First-principles data

We ran r2SCAN meta-GGA on Ca2Ir2ZnIn3 (space group Cm) and found that its ΔE$_f$ is -0.5 eV per atom.